Computed values

La₆Ge₃Se₁₄ [P3] / r²SCAN+rVV10 / E_form: -1.7 eV per atom